Compound  Space group  Method  Calculated minimum vertical band gap [eV]
MgCdS$_{2}$  Cmc2$_{1}$, orthorhombic  TPSSh  2.051